First-principles data

With r2SCAN, we obtain for C at the Σ5 (210)[001] symmetric tilt grain boundary in fcc Au (one solute atom per 0.76 nm²) (remark: only its sign was checked against measurements) a change in ideal work of separation per segregant atom, Rice-Wang thermodynamic model, segregant at its most favourable site on either fracture surface (negative if embrittling) of -0.40 eV and a ΔW_sep (solute at its lowest-energy fracture-surface site) of -0.08 J/m^2.
Calculations on Cr at the coincidence boundary between Ru (0001) and trigonal α-quartz SiO2 (0001) terminated by O (interfacial solute density of one atom per 0.82 nm², 13:4 surface cells in coincidence at 13.9°, SiO2 side strained by -0.9% and -0.9%) with r2SCAN (remark: this method missed its lab check; an idealized interface, with no sites tried inside the SiO2; the fracture surfaces are metastable; the bare oxygen-rich face may have a lower form) yield a solute-induced change in the work of separation per solute atom in the Rice-Wang model, solute on the Ru side after fracture (negative = embrittling) of 1.80 eV and a ΔW_sep per unit area, solute staying with the Ru slab on separation of 0.35 J/m^2.
With r2SCAN, we obtain for Ni at the Cu(111)/Ti(0001) coincidence interface (solute coverage 1 atom per 0.66 nm², 4:3 coincidence cell, 30° rotation, Ti strained -0.6% and -0.6%) (remark: this method missed its lab check; an idealized interface, with no sites tried inside the Ti; the conductor would break within itself first) a solute-induced change in the work of separation per solute atom in the Rice-Wang model, solute on the Cu side after fracture (negative = embrittling) of 0.34 eV and a ΔW_sep per unit area, solute staying with the Cu slab on separation of 0.08 J/m^2.
With r2SCAN, we obtain for chlorine substituting for aluminum at the coincidence interface of Al3Sc(111) with N-terminated wurtzite-type AlN(000-1) (interfacial solute density of one atom per 1.16 nm², 4:13 surface cells in coincidence at 13.9°, AlN side strained by 3.2% and 3.2%) (remark: this method missed its lab check; an idealized interface, with no sites tried inside the AlN; the conductor would break within itself first; the fracture surfaces are metastable) a solute-induced change in the work of separation per solute atom in the Rice-Wang model, solute on the Al3Sc side after fracture (negative = embrittling) of -2.04 eV and a W_sep(segregated) − W_sep(clean) per unit area, solute on the Al3Sc fracture surface of -0.28 J/m^2.
With r2SCAN, we obtain for Cr at the fcc Ir Σ5 (310)[001] symmetric tilt GB (Γ = 1/0.94 atoms/nm²) (remark: only its sign was checked against measurements) a change in ideal work of separation per segregant atom, Rice-Wang thermodynamic model, segregant at its most favourable site on either fracture surface (negative if embrittling) of -0.15 eV and a ΔW_sep (solute at its lowest-energy fracture-surface site) of -0.03 J/m^2.
Calculations on V in fcc Cu at the Σ = 11 symmetric tilt boundary, GB plane (113), rotation axis [1-10] (Γ = 1/0.85 atoms/nm²) with PBEsol (remark: only its sign in r2SCAN was checked against measurements) yield a change in ideal work of separation per segregant atom, Rice-Wang thermodynamic model, segregant remaining at its as-fractured site (negative if embrittling) of 0.55 eV.
Calculations on RhAl (CsCl prototype), Σ3 (112)[1-10] symmetric tilt grain boundary, Co on Al site (Γ = 1/0.87 atoms/nm²) with RPBE (remark: not checked against measurements) yield a change in ideal work of separation per segregant atom, Rice-Wang thermodynamic model, segregant at its most favourable site on either fracture surface (negative if embrittling) of 0.34 eV.
With r2SCAN, we obtain for Ti replacing Mo at the coincidence heterointerface of the tetragonal polymorph of MoSi2, (110) face, and the N-terminated (111) face of TiN (interfacial solute density of one atom per 0.71 nm², 4:9 surface cells in coincidence at 0.1°, TiN side strained by 0.9% and 0.6%) (remark: this method missed its lab check; an idealized interface, with no sites tried inside the TiN; a lower, rearranged form isn't counted; the fracture surfaces are metastable) a solute-induced change in the work of separation per solute atom in the Rice-Wang model, solute on the MoSi2 side after fracture (negative = embrittling) of 0.97 eV and a W_sep(segregated) − W_sep(clean) per unit area, solute on the MoSi2 fracture surface of 0.22 J/m^2.
Calculations on interfacial Zr in the Ir(111)/Si3N4(0001) coincidence interface (beta polymorph of Si3N4) (interfacial solute density of one atom per 1.60 nm², 25:3 surface cells in coincidence at 30°, Si3N4 side strained by 3.2% and 3.2%) with PBEsol (remark: the same calculation in r2SCAN missed its lab check; an idealized interface, with no sites tried inside the Si3N4; the fracture surfaces are metastable; includes a transfer of charge that parted faces wouldn't have) yield a solute-induced change in the work of separation per solute atom in the Rice-Wang model, solute on the Si3N4 side after fracture (negative = embrittling) of 2.25 eV.
With PBEsol, we obtain for Cu substituting for Si at the Σ5 (310)[001] symmetric tilt grain boundary in fluorite NiSi2 (Γ = 1/0.92 atoms/nm²) (remark: not checked against measurements; may depend strongly on the coverage; the fracture surfaces are metastable; the cut leaves faces that lie above the crystal's plain ones) a change in ideal work of separation per segregant atom, Rice-Wang thermodynamic model, segregant remaining at its as-fractured site (negative if embrittling) of 0.64 eV.
With RPBE, we obtain for substitutional Mn on an Mo site at the coincidence interface between tetragonal MoSi2(110) and O-terminated α-quartz SiO2(0001) (interfacial solute density of one atom per 1.59 nm², 9:7 surface cells in coincidence at 19°, SiO2 side strained by 4.4% and 4%) (remark: the same calculation in r2SCAN missed its lab check; an idealized interface, with no sites tried inside the SiO2; the partner has distorted; the conductor would break within itself first; the fracture surfaces are metastable; the bare oxygen-rich face may have a lower form) a solute-induced change in the work of separation per solute atom in the Rice-Wang model, solute on the MoSi2 side after fracture (negative = embrittling) of -0.17 eV.
With PBEsol, we obtain for NiSi2(111)/TiN(111) coincidence interface with Si and N terminations respectively, Cl on a Si site (interfacial solute density of one atom per 0.88 nm², 7:12 surface cells in coincidence at 10.9°, TiN side strained by -2.8% and -2.8%) (remark: the same calculation in r2SCAN missed its lab check; an idealized interface, with no sites tried inside the TiN; the fracture surfaces are metastable; a lower, rearranged form isn't counted; the conductor would break within itself first) a solute-induced change in the work of separation per solute atom in the Rice-Wang model, solute on the NiSi2 side after fracture (negative = embrittling) of -3.23 eV.
With RPBE, we obtain for interfacial Mg at coincident Mo(110)/w-AlN(000-1) (N-terminated) (interfacial solute density of one atom per 0.84 nm², 6:5 surface cells in coincidence at 19.5°, AlN side strained by 1.4% and -0.6%) (remark: the same calculation in r2SCAN missed its lab check; an idealized interface, with no sites tried inside the AlN; includes a transfer of charge that parted faces wouldn't have) a solute-induced change in the work of separation per solute atom in the Rice-Wang model, solute on the AlN side after fracture (negative = embrittling) of -3.29 eV.
With r2SCAN, we obtain for Mn_Al at the coincidence-site-lattice interface between Al-terminated θ-CuAl2(001) and Ta-terminated WC-type TaN(0001) (interfacial solute density of one atom per 1.08 nm², 3:15 surface cells in coincidence at 15°, TaN side strained by 0.1% and -3.7%) (remark: this method missed its lab check; an idealized interface, with no sites tried inside the TaN; the fracture surfaces are metastable; the host has moments that may be an artifact; the conductor would break within itself first) a solute-induced change in the work of separation per solute atom in the Rice-Wang model, solute on the CuAl2 side after fracture (negative = embrittling) of -0.69 eV and a W_sep(segregated) − W_sep(clean) per unit area, solute on the CuAl2 fracture surface of -0.10 J/m^2.
With RPBE, we obtain for the Ta_Al substitutional defect at the coincidence interface between NiAl(110) and O-terminated SiO2(0001) (α-quartz) (interfacial solute density of one atom per 1.74 nm², 15:8 surface cells in coincidence at 30°, SiO2 side strained by 2.9% and 0.8%) (remark: the same calculation in r2SCAN missed its lab check; an idealized interface, with no sites tried inside the SiO2; the partner has distorted; the fracture surfaces are metastable; the conductor would break within itself first; the bare oxygen-rich face may have a lower form) a solute-induced change in the work of separation per solute atom in the Rice-Wang model, solute on the NiAl side after fracture (negative = embrittling) of 0.70 eV.
With RPBE, we obtain for Mg at the metal/ceramic-type coincidence boundary joining Ir(111) to the Si-terminated (111) face of 3C-SiC (interfacial solute density of one atom per 0.77 nm², 4:3 surface cells in coincidence at 30°, SiC side strained by 1.9% and 1.9%) (remark: the same calculation in r2SCAN missed its lab check; an idealized interface, with no sites tried inside the SiC; the conductor would break within itself first) a solute-induced change in the work of separation per solute atom in the Rice-Wang model, solute on the Ir side after fracture (negative = embrittling) of -0.04 eV.
Calculations on Zr at the fcc Rh Σ5 (210)[001] symmetric tilt GB (Γ = 1/0.81 atoms/nm²) with PBEsol (remark: only its sign in r2SCAN was checked against measurements) yield a change in ideal work of separation per segregant atom, Rice-Wang thermodynamic model, segregant at its most favourable site on either fracture surface (negative if embrittling) of 0.02 eV.
Calculations on Si-site Cu at the commensurate WSi2(110)/TaN(0001) heterointerface, with tetragonal WSi2 and Ta-terminated TaN of WC type (interfacial solute density of one atom per 0.71 nm², 4:9 surface cells in coincidence at 0.2°, TaN side strained by 3.1% and 2.3%) with PBEsol (remark: the same calculation in r2SCAN missed its lab check; an idealized interface, with no sites tried inside the TaN; the conductor would break within itself first) yield a solute-induced change in the work of separation per solute atom in the Rice-Wang model, solute on the TaN side after fracture (negative = embrittling) of 1.03 eV.
Calculations on Ti at the coincidence interface of Ir(111) with bcc Ta(110) (one solute atom per 0.77 nm², matched at 6:5 surface cells, rotated by 19.5°, Ta strained by 0.8% and -1.3%) with PBEsol (remark: the same calculation in r2SCAN missed its lab check; an idealized interface, with no sites tried inside the Ta; the conductor would break within itself first) yield a solute-induced change in the work of separation per solute atom in the Rice-Wang model, solute on the Ta side after fracture (negative = embrittling) of 3.25 eV.
With PBEsol, we obtain for Ar at the Σ9 (221)[1-10] symmetric tilt grain boundary in bcc Mo (one solute atom per 0.89 nm²) (remark: only its sign in r2SCAN was checked against measurements) a change in ideal work of separation per segregant atom, Rice-Wang thermodynamic model, segregant remaining at its as-fractured site (negative if embrittling) of -4.26 eV.
With PBEsol, we obtain for Mo substituting for Al at the RuAl(110)/Ta-terminated WC-type TaN(0001) coincidence interface (interfacial solute density of one atom per 1.51 nm², 6:10 surface cells in coincidence at 24.7°, TaN side strained by 1.6% and -0.5%) (remark: the same calculation in r2SCAN missed its lab check; an idealized interface, with no sites tried inside the TaN; the conductor would break within itself first) a solute-induced change in the work of separation per solute atom in the Rice-Wang model, solute on the RuAl side after fracture (negative = embrittling) of -0.20 eV.
Calculations on Sb on the Si site at the tetragonal MoSi2(110)‖bcc Ta(110) coincidence interface (solute coverage 1 atom per 1.06 nm², 3:7 coincidence cell, 24.7° rotation, Ta strained 1.4% and -3.1%) with PBEsol (remark: the same calculation in r2SCAN missed its lab check; an idealized interface, with no sites tried inside the Ta; the conductor would break within itself first) yield a solute-induced change in the work of separation per solute atom in the Rice-Wang model, solute on the MoSi2 side after fracture (negative = embrittling) of -1.87 eV.
With RPBE, we obtain for tetragonal MoSi2(110) ∥ Ti(0001) coincidence interface with Mn on an Mo site (solute coverage 1 atom per 0.71 nm², 4:9 coincidence cell, 0.1° rotation, Ti strained 2.8% and 2.5%) (remark: the same calculation in r2SCAN missed its lab check; an idealized interface, with no sites tried inside the Ti; the conductor would break within itself first) a solute-induced change in the work of separation per solute atom in the Rice-Wang model, solute on the MoSi2 side after fracture (negative = embrittling) of -0.16 eV.
With r2SCAN, we obtain for interfacial Pd in the Mo(110)/N-TiN(111) coincidence interface (N-terminated TiN) (interfacial solute density of one atom per 0.98 nm², 14:13 surface cells in coincidence at 0.8°, TiN side strained by 0.2% and -2.7%) (remark: this method missed its lab check; an idealized interface, with no sites tried inside the TiN; the fracture surfaces are metastable) a solute-induced change in the work of separation per solute atom in the Rice-Wang model, solute on the Mo side after fracture (negative = embrittling) of -1.15 eV and a ΔW_sep per unit area, solute staying with the Mo slab on separation of -0.19 J/m^2.
With RPBE, we obtain for Ti substituting for Al at the coincidence interface of Al-terminated θ-CuAl2(001) with TiN(001) (one solute atom per 0.72 nm², matched at 1:4 surface cells, rotated by 0°, TiN strained by 0.3% and 0.3%) (remark: the same calculation in r2SCAN missed its lab check; an idealized interface, with no sites tried inside the TiN) a solute-induced change in the work of separation per solute atom in the Rice-Wang model, solute on the TiN side after fracture (negative = embrittling) of 3.29 eV.
Calculations on interstitial F at the Σ9 (221)[1-10] symmetric tilt grain boundary in fluorite CoSi2 (Γ = 1/1.27 atoms/nm²) with r2SCAN (remark: not checked against measurements; the two sides sheared, so it depends on the coverage; the fracture surfaces are metastable) yield a change in ideal work of separation per segregant atom, Rice-Wang thermodynamic model, segregant remaining at its as-fractured site (negative if embrittling) of -3.28 eV, a change in work of separation per unit area (solute left in its as-cleaved position) of -0.41 J/m^2 and a free-surface segregation energy from its most stable form, which pushes one Co off its site into an interstice, in bulk CoSi2 (negative if bound) (solute left where the cleavage finds it) of -3.65 eV.
Calculations on θ-CuAl2 with Mg substituted on Cu sites at the (112)[1-10] symmetric tilt grain boundary (Γ = 1/0.83 atoms/nm²) with r2SCAN (remark: not checked against measurements; the fracture surfaces are metastable) yield a change in ideal work of separation per segregant atom, Rice-Wang thermodynamic model, segregant remaining at its as-fractured site (negative if embrittling) of -0.51 eV, a change in work of separation per unit area (solute left in its as-cleaved position) of -0.10 J/m^2 and an E(solute at its as-cleaved free-surface site) − E(solute substituted in bulk CuAl2) of -1.52 eV.
Calculations on W substituting for Co at the coincidence interface of Si-terminated CoSi2(111) with Ta-terminated WC-type TaN(0001) (interfacial solute density of one atom per 0.86 nm², 7:12 surface cells in coincidence at 10.9°, TaN side strained by -2.2% and -2.2%) with RPBE (remark: the same calculation in r2SCAN missed its lab check; an idealized interface, with no sites tried inside the TaN; the conductor would break within itself first) yield a solute-induced change in the work of separation per solute atom in the Rice-Wang model, solute on the TaN side after fracture (negative = embrittling) of 2.51 eV.
With RPBE, we obtain for interstitial N at the coincidence interface of NiAl(110) with N-terminated wurtzite AlN(000-1) (interfacial solute density of one atom per 0.93 nm², 8:11 surface cells in coincidence at 12.4°, AlN side strained by 3.7% and -2.7%) (remark: the same calculation in r2SCAN missed its lab check; an idealized interface, with no sites tried inside the AlN; on the faces it's nearly two separate defects; the conductor would break within itself first) a solute-induced change in the work of separation per solute atom in the Rice-Wang model, solute on the NiAl side after fracture (negative = embrittling) of 0.02 eV.
With PBEsol, we obtain for Sb_Si at the (103)[010] symmetric tilt grain boundary in C11b MoSi2 (Γ = 1/0.99 atoms/nm²) (remark: not checked against measurements) a change in ideal work of separation per segregant atom, Rice-Wang thermodynamic model, segregant remaining at its as-fractured site (negative if embrittling) of -2.10 eV.
Calculations on Sn at the coincidence interface of Cu(111) with two sheets of 2H-MoS2 (interfacial solute density of one atom per 1.04 nm², 19:12 surface cells in coincidence at 6.6°, MoS2 side strained by -0.2% and -0.2%) with rev-vdW-DF2 (remark: the same calculation in r2SCAN missed its lab check; an idealized interface, with no sites tried inside the MoS2; includes a transfer of charge that parted faces wouldn't have) yield a solute-induced change in the work of separation per solute atom in the Rice-Wang model, solute on the MoS2 side after fracture (negative = embrittling) of 1.74 eV.
Calculations on Mo replacing Ti at the (113) twin boundary in C54-phase TiSi2 (area per solute 0.72 nm², axis convention a < b < c) with r2SCAN (remark: not checked against measurements; the fracture surfaces are metastable) yield a change in ideal work of separation per segregant atom, Rice-Wang thermodynamic model, segregant at its most favourable site on either fracture surface (negative if embrittling) of -0.01 eV, a ΔW_sep (solute at its lowest-energy fracture-surface site) of 0.00 J/m^2 and a free-surface segregation energy ΔE_seg^FS in TiSi2, relative to the solute on a substitutional bulk site, for the most stable site on either fracture surface (negative = segregation favored) of -0.05 eV.